- bare W(110), reaction Hf(NMe2)4 → C8H23HfN4* + H* (by C-H scission; Hf(NMe2)4 = tetrakis(dimethylamido)hafnium) at a full inhibitor layer of thiophene (bound by thiophene → C4H4S*; 2.7 per nm²), 1.48 nm² cell, gas at 10 Pa: transition-state theory on optB88-vdW//r2SCAN+rVV10 (remark: not checked against measurements; with estimated vibrations) Arrhenius E$_a$ of the reaction from the adsorbed state at 250 °C 0.90 eV, common logarithm of the forward reaction rate coefficient (per second, from the adsorbed state) at 250 °C -0.1, log10 of the reverse rate constant in s⁻¹ at 250 °C 8.9, log10 of the reaction probability per impingement at T = 250 °C -9.4
- Ga$_{0.75}$Sc$_{0.25}$N in the flat-layer P6_3/mmc-type hexagonal structure (planarity imposed), 16.7% of cation sites occupied by B, no applied stress, one SQS realization with cell contents Ga$_{28}$Sc$_{12}$B$_8$N$_{48}$: r2SCAN+rVV10 (remark: not checked against measurements) a 3.266 angstrom, lattice parameter c 4.872 angstrom
- (010)-oriented monoclinic ZrO$_2$ between two (001)-oriented TiN electrodes with O added at an areal density of 5.5 nm⁻², Ti atom (bonded to 1 O at 1.76 Å and 5 N at 2.04 to 2.31 Å; bonded to the added O; in the electrode's outer plane) at interstitial O (1.8 Å into the monoclinic ZrO2(010) from the electrode's outer plane) in a stack: LAK ΔSCF on r2SCAN geometries (remark: atoms' shifts narrowly missed their lab check; one small model of the interface; includes a wider rearrangement of the stack) Ti 2p core-level shift relative to the same atom in the defect-free structure -0.14 eV
- gas-phase dissociation nPrOH → CH3CH2CHOH + H, parent molecule: 1-propanol: ωB97M-V//ωB97X-D3(BJ) (remark: not checked against measurements) bond cleavage energy at 0 K 4.00 eV
- GaN in the flat-layer P6_3/mmc-type hexagonal structure (planarity imposed), 16.7% of cation sites occupied by La, in-plane lattice fixed to that of wurtzite (0001) at +1% biaxial strain, one Ga$_{40}$La$_8$N$_{48}$ special quasirandom structure: HSE06 on r2SCAN+rVV10 geometries (remark: this method missed its lab check) computed E$_g$ (counting any defect levels) 2.2 eV
- atomic Cl adsorbate on Si-terminated t-MoSi$_2$(112) with 7.3 preadsorbed Si/nm², simulation cell of 1.24 nm² in the surface plane: rev-vdW-DF2 (remark: the surface itself rearranges; the layer rearranges into a lower form than its reference; the search may have missed a lower arrangement of the layer) nearest-neighbour Cl_ads–Si_surf distance 2.12 angstrom
- InGaZnO$_4$ in a low-density amorphous state at 5.53 g/cm³, In atom (neighbours O at 2.12, 2.14, 2.16, 2.17 and 2.32 Å; nearest metal Zn at 3.07 Å; 5.14 Å from the defect) at an O vacancy holding one H (charge 0; as H on metal; the missing O was bonded to 4 In; nearest metals In at 2.1 Å, In at 2.2 Å, In at 2.6 Å, In at 2.7 Å and Ga at 3.6 Å): HSE06 on r2SCAN geometries (remark: a learned potential made the glass; this form is never the stable one in HSE06) integrated s spin density within the atom's PAW sphere 0.001 electrons, p component of the local spin magnetization in the PAW sphere 0.000 electrons, d-projected spin population within the atomic PAW sphere 0.000 electrons
- Cl-for-O substitution in amorphous In-Zn oxide with 5 In to every 1 Zn, on O site, pre-defect bond distances to Zn/In/In = 1.93/2.10/2.14 Å, E$_C$ − E$_F$ = 0, w.r.t. ½Cl$_2$ and ½O$_2$: HSE06 (remark: a learned potential made the glass; not checked against measurements; one site in one model) energy of formation for charge state +1 0.42 eV
- the aqueous cleavage of the Si-Sn bond of Si(OH)3-SnH3 (a cluster model of SiGeSn) by OH⁻, 3 further explicit waters, etchant at 1 mol/L, associative path: LC-ωPBE-D3(BJ)/SMD//B3LYP-D4 (remark: this method missed its lab check) overall free-energy barrier ΔG‡ (25 °C, largest climb from the reactants or any earlier minimum) 52.8 kJ/mol, log10 of the Eyring rate constant per bond (s⁻¹) at 25 °C and 1 M etchant 3.5
- one H atom captured in an O vacancy in a-InSnZnO_x (In:Sn:Zn = 3:1:2), average over sites: HSE06 + transition-state theory with r2SCAN prefactors (remark: a learned potential made the glass; not checked against measurements; in r2SCAN it would probably ionise first at some sites) log₁₀ Γ (Γ in s⁻¹), minimum-barrier H hop between metal sites, charge +1, T = 100 °C -6.7, log₁₀ Γ (Γ in s⁻¹), minimum-barrier H hop between metal sites, charge +1, T = 250 °C -1.0, log₁₀ Γ (Γ in s⁻¹), minimum-barrier H hop between metal sites, charge +1, T = 400 °C 2.2
- SbH⁺ + F + 2e⁻ channel in electron ionization of gaseous SbHF: PBE0-D3(BJ)//ωB97X-D3(BJ) (remark: not checked against measurements) thermochemical onset at 0 K 12.81 eV
- single silver adatom at the B-type step edge, with its triangular microfacet, on cobalt (0001): transition-state theory on r2SCAN+rVV10 with RPBE's prefactor (remark: this method missed its lab check on barriers; the prefactor is assumed, and may be tenfold off) rate constant k(25 °C) per path for descent of the step by the exchange mechanism 3.7e+06 s⁻¹, rate constant k(100 °C) per path for descent of the step by the exchange mechanism 4.4e+07 s⁻¹, rate constant k(250 °C) per path for descent of the step by the exchange mechanism 7.6e+08 s⁻¹, rate constant k(400 °C) per path for descent of the step by the exchange mechanism 3.6e+09 s⁻¹
- Pb-alloyed Rh(111), with a top-layer Pb fraction of 0.25: r2SCAN+rVV10 (remark: the slab's magnetism may be an artefact; the added element's arrangement is assumed) E$_{vac}$ − E$_F$ 4.4 eV
- isolated Al$_2$O$_3$(001) slab of 7 cation layers built from the θ phase (C2/m), indices defined for lattice constants 11.8, 2.9, 5.6 Å, nothing adsorbed: r2SCAN+rVV10 (remark: this method missed its lab check) interlayer relaxation between cation layers 1 and 2 relative to the bulk (numbered from the surface with the higher vacuum level) 1.1 %, interlayer relaxation between cation layers 2 and 3 relative to the bulk (numbered from the surface with the higher vacuum level) 1.9 %, interlayer relaxation between cation layers 3 and 4 relative to the bulk (numbered from the surface with the higher vacuum level) -0.2 %, interlayer relaxation between cation layers 4 and 5 relative to the bulk (numbered from the surface with the higher vacuum level) -0.1 %, interlayer relaxation between cation layers 5 and 6 relative to the bulk (numbered from the surface with the higher vacuum level) -1.1 %, interlayer relaxation between cation layers 6 and 7 relative to the bulk (numbered from the surface with the higher vacuum level) 0.0 %
- [Hg(C$_3$H$_4$N$_2$)(H$_2$O)$_5$]2+ cation in aqueous media, distorted octahedral, singlet, ligand bound by 1 ring N, protonated at ring N; ligand, in any protonation state: pyrazole: B3LYP-D4/C-PCM with no outer waters highest normal-mode frequency (harmonic) 3843 cm⁻¹
- adsorbate-free Pt(111), O atom (in CO; bonded to C) of the adsorbed product of the step Ru(dmbd)(CO)3 → Ru(dmbd)(CO)2* + CO* (dmbd = 2,3-dimethylbutadiene), adsorbate coverage of 0.94 per nm²: RPBE ΔSCF on r2SCAN+rVV10 geometries (remark: not checked against measurements; the program warned about the relaxation's electronic state; the product may have lower forms) ΔE$_B$(O 1s) with Φ of the adsorbate-free surface added, referenced to the O site bonded to C in gaseous Ru(2,3-dimethylbutadiene)(CO)$_3$ -3.04 eV
- gas-phase ion-pair dissociation e⁻ + CoOF → CoO⁺ + F⁻ + e⁻: B2GP-PLYP-D3(BJ)//ωB97X-D3(BJ) (remark: not checked against measurements) thermochemical onset at 0 K 10.41 eV
- silicon (space group Fd-3m) substitutionally doped with boron to 2.3×10²⁰ atoms/cm³ (0.463 atomic percent), periodic dopants in charge state q = 0, undoped lattice parameters from r2SCAN, w/o SOC: LAK on r2SCAN geometries (remark: not checked against measurements) ε$_v$ − ε$_F$ 0.115 eV, ε$_c$ − ε$_F$ 1.242 eV
- gas-phase reaction CoCl2(OH2) → CoCl2 + H2O: CCSD(T)//PBE0-D3(BJ) BDE_298 67.2 kJ/mol
- amorphous multicomponent oxide with In, Ga and Zn cations in a mole ratio of 3:1:2, O atom (neighbours Zn at 1.92 Å (which has 5 O), In at 2.07 Å (5 O), In at 2.10 Å (6 O)), pristine, quenched model 1, 1 eV broadening, energies calibrated against the measured ZnO peak: r2SCAN with half a core hole (remark: such values missed their lab check; a learned potential made the glass) onset energy of the oxygen K-edge NEXAFS spectrum at the 0.25 Mb level 531.14 eV, centre of gravity of the oxygen K-edge X-ray absorption spectrum over 528–548 eV 538.73 eV, energy position of peak 1 of 3 in the O K-edge X-ray absorption near-edge structure 532.9 eV, O K-edge XAS peak position (peak 2 of 3) 536.9 eV, O K-edge XAS peak energy E$_{peak}$ (3rd of 3) 544.8 eV
- perovskite SrTiO3 with 1 C for Ti in 4 formula units, stress-free, space group P1, pseudocubic axes a ≤ b ≤ c, single domain at 0 K and fixed strain: PBEsol (remark: the same calculation in r2SCAN+rVV10 missed its lab check; the cell is polar, so this may be a frozen ferroelectric's response; omits the quantum motion that keeps real SrTiO3 non-polar) lowest principal static k-value 35.2, principal static dielectric constant ε$_2$ (ε$_1$ ≤ ε$_2$ ≤ ε$_3$) 54.3, largest principal static dielectric constant 98.7
- 2H-MoSe$_2$, La-for-Mo substitution: r2SCAN+rVV10 (remark: the spin is unsure) unpaired electron count at charge 0 1, unpaired electron count at charge -1 2, unpaired electron count at charge -2 1, unpaired electron count at charge -3 0.0, on-site magnetic moment of La in the 0 charge state, integrated over the PAW sphere 0.04 Bohr magnetons, on-site magnetic moment of La in the -1 charge state, integrated over the PAW sphere 0.08 Bohr magnetons
- Al at the Cu(111)/bilayer graphene coincidence interface, 1 solute per 0.66 nm², 12:13 surface-cell coincidence, twist 16.1°, graphene strain -1.5% and -1.5%: RPBE+D4 (remark: the same calculation in r2SCAN missed its lab check; an idealized interface, with no sites tried inside the graphene) Rice-Wang strengthening energy per solute atom (negative if embrittling) with the solute on the graphene fracture surface 3.80 eV
- Cl–Si(100)(2×1) with one Si–Cl bond per dimer atom, surface Si atom (bonded to 3 Si, and to C of the adsorbate; 1.9 Å below the adsorbate-free surface's top heavy atom) beside reacted AlMe3 (split into C2H6AlCl (with Cl from the slab, with no bond to the surface) and CH3 (on Si)), adsorbate coverage of 0.85 per nm²: PBEsol ΔSCF on r2SCAN+rVV10 geometries (remark: its lab check passed, but had no case like this; other products may be lower) Si 2p3/2 BE (vs. E$_{vac}$ of the adsorbate-free surface, one-point calibration to experiment) 105.18 eV, Si 2p3/2 CLS relative to the substrate component 0.17 eV
- gaseous NiCl2, name: nickel dichloride: binary-encounter-Bethe (BEB) theory on Hartree-Fock orbitals with an ωB97M-V threshold (remark: not checked against measurements; Hartree-Fock's electronic state may differ from DFT's) total ionization cross section at an incident electron energy of 12 eV 0.0481 Å², total ionization cross section at an incident electron energy of 15 eV 1.07 Å², total ionization cross section at an incident electron energy of 20 eV 3.20 Å², total ionization cross section at an incident electron energy of 30 eV 5.96 Å², total ionization cross section at an incident electron energy of 50 eV 8.28 Å², total ionization cross section at an incident electron energy of 70 eV 8.78 Å²
- amorphous multicomponent oxide with In, Ga and Zn cations in a mole ratio of 1:3:2, H atom (of a hydroxyl; nearest O at 0.983 and 1.83 Å; its O has Ga at 1.85 Å (which has 4 O), Zn at 2.00 Å (3 O)) at interstitial H (charge -1; as a hydroxyl; nearest metals Ga at 2.5 Å, Zn at 2.5 Å, Ga at 2.6 Å, In at 3.0 Å and Zn at 3.4 Å): LAK on r2SCAN geometries (remark: such values missed their lab check, which had only other elements; a learned potential made the glass; metals trap two of the electrons, and in HSE06 such forms are almost never as stable as charge +1) ²H QCC (C_Q) 0.238 MHz, quadrupolar asymmetry 0.07
- B in place of one Mo atom in the top plane of the Mo(100) surface: BEEF-vdW on rescaled rev-vdW-DF2 geometries (remark: the same calculation in rev-vdW-DF2 missed its lab check on pure metals; run without spin, though it may be magnetic) energy change on replacing one molybdenum atom with boron drawn from gaseous BH$_3$ less 3/2 H$_2$, the removed atom going to solid molybdenum -1.37 eV, segregation energy relative to the equivalent site 4.6 Å below the surface (negative if this site is favored) -2.82 eV
- CoSi (space group P213), free-standing 1.1 nm thick (100) film, 20 atomic layers, both faces Co/Si-terminated and cut 0.87 Å above the next Co/Si layer, with 5.2 F atoms/nm² adsorbed in an ordered layer on the top face, 300 K, current along the more conductive in-plane <100> axis: PBEsol on rescaled r2SCAN geometries (remark: not checked against measurements; functionals differ widely on its moments) ballistic Landauer conductance per unit width at μ − E$_F$ = -0.2 eV 4.61 G₀/nm, ballistic Landauer conductance per unit width at μ − E$_F$ = -0.1 eV 3.29 G₀/nm, ballistic Landauer conductance per unit width at μ − E$_F$ = +0.1 eV 4.33 G₀/nm, ballistic Landauer conductance per unit width at μ − E$_F$ = +0.2 eV 3.89 G₀/nm
- a-Si$_3$N$_4$ with an areal density of 4.3 per nm² for NH$_2$ and 4.3 per nm² for NH, reaction N-H* + Zr(NMe2)4 → N-Zr(NMe2)3* + HNMe2 (Zr(NMe2)4 = tetrakis(dimethylamido)zirconium), 1.16 nm² surface unit cell, gas-phase pressure of 10 Pa: transition-state theory on r2SCAN+rVV10 (remark: this method missed its lab check on sticking probabilities; crowded by its periodic images; includes a surface proton's move; its edge-sharing tetrahedra may be unusually reactive; one patch of a glass that a learned potential made; the slab has a lower form) log10(r$_{net}$ / s⁻¹) per site at 150 °C, competing reactions neglected 3.9, log10(r$_{net}$ / s⁻¹) per site at 250 °C, competing reactions neglected 2.5, log10(r$_{net}$ / s⁻¹) per site at 350 °C, competing reactions neglected 1.1, log10(r$_{net}$ / s⁻¹) per site at 450 °C, competing reactions neglected 0.1
- the gas-phase dissociative ionization e⁻ + PhCN → C7H4N⁺ (SMILES N#Cc1[c]cccc1) + H + 2 e⁻, parent molecule: benzonitrile: r2SCAN-D4//ωB97X-D3(BJ) thermochemical onset at 0 K 13.67 eV
- gallium nitride GaN, N-on-Ga antisite defect, charge +3, spin 1/2, about Cs symmetry, nucleus: N with 3 Ga at 1.92 to 1.95 Å, with the most spin: PBEsol on HSE06 geometries isotropic part of the nitrogen-14 hyperfine tensor 21.0 MHz, axial part b of the ¹⁴N hyperfine interaction (A∥ = a$_{iso}$ + 2b) 31.7 MHz, ¹⁴N NQCC 3.21 MHz, Voronoi spin population of the atom 0.706 electrons
- t-ZrO$_2$ (P42/nmc) with 3.12% N on the anion sites and 1.56% compensating O vacancies (per O site), epitaxially matched to polar-phase (001) at 0% in-plane biaxial strain, oriented to minimize its own energy, Zr$_{32}$O$_{61}$N$_2$ cell: r2SCAN+rVV10 volumetric mass density 6.011 g/cm³, effective polar phonon frequency 215 cm⁻¹